Calculated properties

reaction Ni(tmeda)Cl2* → Ni(CH3N(CH3)CH2CHN(CH3)CH3)Cl2* + H* on Al/Ni-terminated NiAl(110) precovered with 3.0 CH3CH(CH2)CH3 per nm², 1.64 nm² cell, tmeda: tetramethylethylenediamine by harmonic transition-state theory on rev-vdW-DF2 (remark: this method missed its lab check on clean surfaces' barriers; the layer rearranges into a higher form than its reference, and a lower one may exist; may be too fast, as any rise to the separated fragments isn't counted) → log10 of the rate constant of the forward reaction in s⁻¹ at 200 °C -12.2, log10 of the rate constant of the forward reaction in s⁻¹ at 300 °C -7.9, log10 of the rate constant of the forward reaction in s⁻¹ at 400 °C -4.9, log10(reaction probability per collision from the gas) at 300 °C, site blocking by the layer ignored -14.3
N(CH<sub>3</sub>)<sub>2</sub>* → CH<sub>3</sub>NCH<sub>2</sub>* + H* on C-precovered, Si-terminated NbSi<sub>2</sub>(10-12) (5.9 C/nm²), 1.53 nm² cell by harmonic transition-state theory on optB88-vdW//rev-vdW-DF2 (remark: the same calculation in rev-vdW-DF2 missed its lab check on clean surfaces' barriers; the surface itself rearranges; the layer rearranges into a lower form than its reference; the layer has a lower arrangement that the search missed; counts from the reactant's rearranged layer; the top may be too high, as its layer is in a higher form than the reactant's; the search may have missed a lower arrangement of the layer; the layer is metastable; a lower path, on which other bonds change too, may exist; the barrier may be too low, as DFT didn't follow the whole path) → log10 of the rate constant of the forward reaction in s⁻¹ at 200 °C -1.0, log10 of the rate constant of the forward reaction in s⁻¹ at 300 °C 1.3, log10 of the rate constant of the forward reaction in s⁻¹ at 400 °C 2.9
reaction Al(Me-amd)I* → AlI* + Me-amd* on Al/Cu-terminated η2-CuAl(001) (axes b < c < a), Me-amd: N,N'-dimethylacetamidinate by harmonic transition-state theory on r2SCAN+rVV10//rev-vdW-DF2 (remark: the same calculation in rev-vdW-DF2 missed its lab check on barriers; the saddle has no imaginary mode on a rigid slab) → log10 of the rate constant of the forward reaction in s⁻¹ at 200 °C 2.1, log10 of the rate constant of the forward reaction in s⁻¹ at 300 °C 4.1, log10 of the rate constant of the forward reaction in s⁻¹ at 400 °C 5.6, log10 k<sub>b</sub> (s⁻¹ per site, unit coverages) at 300 °C 6.9
O–O bond cleavage (O<sub>2</sub>* → 2 O*) on Ir(111) at a Cp precoverage of 1.2 per nm², 1.61 nm² cell by harmonic transition-state theory on optB88-vdW//rev-vdW-DF2 (remark: the same calculation in rev-vdW-DF2 missed its lab check on clean surfaces' barriers) → log10 of the rate constant of the forward reaction in s⁻¹ at 200 °C 12.3, log10 of the rate constant of the forward reaction in s⁻¹ at 300 °C 12.4, log10 of the rate constant of the forward reaction in s⁻¹ at 400 °C 12.5, log10 k<sub>b</sub> (s⁻¹ per site, unit coverages) at 300 °C -7.0
the reaction Cu(CF3C(O)CC(CF3)O)* → Cu* + CF3C(O)CC(CF3)O* on Al/Cu-terminated θ-CuAl2(101) by harmonic transition-state theory on r2SCAN+rVV10//rev-vdW-DF2 (remark: the same calculation in rev-vdW-DF2 missed its lab check on barriers; an earlier saddle may be higher) → log10 of the rate constant of the forward reaction in s⁻¹ at 200 °C 6.4, log10 of the rate constant of the forward reaction in s⁻¹ at 300 °C 7.4, log10 of the rate constant of the forward reaction in s⁻¹ at 400 °C 8.2, log10 k<sub>b</sub> (s⁻¹ per site, unit coverages) at 300 °C 5.8
the reaction Ru(Me-amd)2(CO)2* → Ru(CH3NC(CH3)NCH2)(Me-amd)(CO)2* + H* on Ru(10-15) precovered with 5.9 Al per nm², 1.69 nm² cell, Me-amd: N,N'-dimethylacetamidinate by harmonic transition-state theory on r2SCAN+rVV10//rev-vdW-DF2 (remark: the same calculation in rev-vdW-DF2 missed its lab check on clean surfaces' barriers; may be too fast, as any rise to the separated fragments isn't counted) → log10 of the rate constant of the forward reaction in s⁻¹ at 200 °C 6.1, log10 of the rate constant of the forward reaction in s⁻¹ at 300 °C 7.5, log10 of the rate constant of the forward reaction in s⁻¹ at 400 °C 8.5, reactive sticking coefficient at 300 °C (log10) 0.0
Si<sub>2</sub>Cl<sub>6</sub>* → SiCl<sub>2</sub>SiCl<sub>3</sub>* + Cl* step on Co/Si-terminated CoSi(100) carrying 1.3 preadsorbed N,N'-diisopropylacetamidinate (iPr-amd) ligands per nm², 1.56 nm² cell, iPr-amd: N,N'-diisopropylacetamidinate by harmonic transition-state theory on r2SCAN+rVV10//rev-vdW-DF2 (remark: the same calculation in rev-vdW-DF2 missed its lab check on clean surfaces' barriers; the slab's lower magnetic state isn't used; may be too fast, as any rise to the separated fragments isn't counted) → log10 of the rate constant of the forward reaction in s⁻¹ at 200 °C 11.4, log10 of the rate constant of the forward reaction in s⁻¹ at 300 °C 11.6, log10 of the rate constant of the forward reaction in s⁻¹ at 400 °C 11.7, log10(reaction probability per collision from the gas) at 300 °C, site blocking by the layer ignored 0.0
HfH(NH<sub>2</sub>)Cl<sub>2</sub>(ads) → HfH(NH<sub>2</sub>)Cl(ads) + Cl(ads) on HfN(100) with mixed Hf/N termination by harmonic transition-state theory on rev-vdW-DF2 (remark: this method missed its lab check on barriers) → log10 of the rate constant of the forward reaction in s⁻¹ at 200 °C 3.1, log10 of the rate constant of the forward reaction in s⁻¹ at 300 °C 4.8, log10 of the rate constant of the forward reaction in s⁻¹ at 400 °C 6.0, log10 k<sub>b</sub> (s⁻¹ per site, unit coverages) at 300 °C 10.5
the reaction CH3OH* → CH2OH* + H* on Mo(110) precovered with 6.2 I per nm², 1.12 nm² cell by harmonic transition-state theory on optB88-vdW//rev-vdW-DF2 (remark: the same calculation in rev-vdW-DF2 missed its lab check on clean surfaces' barriers) → log10 of the rate constant of the forward reaction in s⁻¹ at 200 °C 0.9, log10 of the rate constant of the forward reaction in s⁻¹ at 300 °C 2.9, log10 of the rate constant of the forward reaction in s⁻¹ at 400 °C 4.3, log10 k<sub>b</sub> (s⁻¹ per site, unit coverages) at 300 °C 4.4, log10(reaction probability per collision from the gas) at 300 °C, site blocking by the layer ignored -9.2
elementary step RhH(CO)* + * → RhH* + CO* on Rh(111) by harmonic transition-state theory on RPBE//rev-vdW-DF2 (remark: a ligand is bound by another atom than usual) → log10 of the rate constant of the forward reaction in s⁻¹ at 200 °C 11.4, log10 of the rate constant of the forward reaction in s⁻¹ at 300 °C 11.7, log10 of the rate constant of the forward reaction in s⁻¹ at 400 °C 11.9
the reaction MoO2Cl2* + H* → MoO2Cl* + HCl* on Si-terminated tetragonal MoSi2(112) precovered with 7.3 H per nm², 1.24 nm² cell by harmonic transition-state theory on RPBE//rev-vdW-DF2 (remark: the surface itself rearranges; the layer rearranges into a higher form than its reference, and a lower one may exist; an adsorbed state may be short-lived; it may split as it lands; the barrier may be far too high, as the path may not begin at the reactant's lowest pose; may be too fast, as any rise to the separated fragments isn't counted) → log10 of the forward rate coefficient in s⁻¹ per surface site at 200 °C, for unit coverages of the reactants -16.5, log10 of the forward rate coefficient in s⁻¹ per surface site at 300 °C, for unit coverages of the reactants -11.2, log10 of the forward rate coefficient in s⁻¹ per surface site at 400 °C, for unit coverages of the reactants -7.4
elementary step SiH<sub>3</sub>CH<sub>3</sub>* → SiH<sub>2</sub>CH<sub>3</sub>* + H* on CoSi<sub>2</sub>(111) (Si termination) with N,N'-diisopropylacetamidinate pre-adsorbed at 1.3 per nm², 1.49 nm² cell, iPr-amd: N,N'-diisopropylacetamidinate by harmonic transition-state theory on r2SCAN+rVV10//rev-vdW-DF2 (remark: the same calculation in rev-vdW-DF2 missed its lab check on clean surfaces' barriers) → log10 of the rate constant of the forward reaction in s⁻¹ at 200 °C 6.4, log10 of the rate constant of the forward reaction in s⁻¹ at 300 °C 7.2, log10 of the rate constant of the forward reaction in s⁻¹ at 400 °C 7.8, log10 k<sub>b</sub> (s⁻¹ per site, unit coverages) at 300 °C -1.1, log10(reaction probability per collision from the gas) at 300 °C, site blocking by the layer ignored -5.4
HCO* dissociation to CH* and O* on C54-phase TiSi<sub>2</sub>(131) with mixed Si/Ti termination (indexed with a < b < c) by harmonic transition-state theory on rev-vdW-DF2 (remark: this method missed its lab check on barriers) → log10 of the rate constant of the forward reaction in s⁻¹ at 200 °C 4.1, log10 of the rate constant of the forward reaction in s⁻¹ at 300 °C 5.7, log10 of the rate constant of the forward reaction in s⁻¹ at 400 °C 6.8, log10 k<sub>b</sub> (s⁻¹ per site, unit coverages) at 300 °C -7.6
dissociation of adsorbed SiI<sub>3</sub>CH<sub>2</sub>CHCH<sub>2</sub> into adsorbed CH<sub>2</sub>CHCH<sub>2</sub> and SiI<sub>3</sub> on Ni/Si-terminated NiSi(010) (lattice parameters b < a < c) by harmonic transition-state theory on rev-vdW-DF2 (remark: this method missed its lab check on barriers; only an estimate, as no saddle converged) → log10 of the rate constant of the forward reaction in s⁻¹ at 200 °C 7.5, log10 of the rate constant of the forward reaction in s⁻¹ at 300 °C 8.7, log10 of the rate constant of the forward reaction in s⁻¹ at 400 °C 9.5, reactive sticking coefficient at 300 °C (log10) 0.0
reaction Ru(acac)2(CO)2* → Ru(acac)(CO)2* + acac* on Al/Ru-terminated RuAl(110), acac: acetylacetonate by harmonic transition-state theory on r2SCAN+rVV10//rev-vdW-DF2 (remark: the same calculation in rev-vdW-DF2 missed its lab check on barriers; DFT didn't follow the whole path; the slab's lower magnetic state isn't used) → log10 of the rate constant of the forward reaction in s⁻¹ at 200 °C 4.6, log10 of the rate constant of the forward reaction in s⁻¹ at 300 °C 6.2, log10 of the rate constant of the forward reaction in s⁻¹ at 400 °C 7.2, log10 k<sub>b</sub> (s⁻¹ per site, unit coverages) at 300 °C -6.6, reactive sticking coefficient at 300 °C (log10) 0.0
reaction Ni(CH2CHCH2)(Cp)* → Ni(CH2CHCH)(Cp)* + H* on Ni-terminated δ-Ni2Si(100) (axes b < a < c) precovered with 7.6 H per nm², 1.05 nm² cell by harmonic transition-state theory on RPBE//rev-vdW-DF2 (remark: the layer rearranges into a higher form than its reference, and a lower one may exist; an adsorbate's ring lies on the surface, and has nearly left its metal; the barrier may be too high, as the path starts above the reactants' lowest state; may be too fast, as any rise to the separated fragments isn't counted; the reactant is unbound in this method, so this means little) → log10 of the rate constant of the forward reaction in s⁻¹ at 200 °C 2.4, log10 of the rate constant of the forward reaction in s⁻¹ at 300 °C 4.3, log10 of the rate constant of the forward reaction in s⁻¹ at 400 °C 5.6
surface reaction Al(CH<sub>3</sub>)<sub>2</sub>Cl* + ZrBr<sub>4</sub>* → Al(CH<sub>3</sub>)<sub>2</sub>BrCl* + ZrBr<sub>3</sub>* on Al-terminated D0_23-ZrAl<sub>3</sub>(110) by harmonic transition-state theory on RPBE//rev-vdW-DF2 (remark: the saddle is only one stage's, and another may be higher; a much lower path may exist; DFT didn't follow the whole path) → log10 of the forward rate coefficient in s⁻¹ per surface site at 200 °C, for unit coverages of the reactants -5.8, log10 of the forward rate coefficient in s⁻¹ per surface site at 300 °C, for unit coverages of the reactants -2.4, log10 of the forward rate coefficient in s⁻¹ per surface site at 400 °C, for unit coverages of the reactants -0.1, log10 k<sub>b</sub> (s⁻¹ per site, unit coverages) at 300 °C 0.1
Si<sub>2</sub>H<sub>6</sub>* → SiH<sub>3</sub>SiH<sub>2</sub>* + H* on Si-terminated TaSi<sub>2</sub>(10-12) with 11.8 Si/nm² preadsorbed, 1.53 nm² cell by harmonic transition-state theory on r2SCAN+rVV10//rev-vdW-DF2 (remark: the same calculation in rev-vdW-DF2 missed its lab check on clean surfaces' barriers) → log10 of the rate constant of the forward reaction in s⁻¹ at 200 °C 6.4, log10 of the rate constant of the forward reaction in s⁻¹ at 300 °C 7.4, log10 of the rate constant of the forward reaction in s⁻¹ at 400 °C 8.1, log10 k<sub>b</sub> (s⁻¹ per site, unit coverages) at 300 °C -4.8, reactive sticking coefficient at 300 °C (log10) -4.3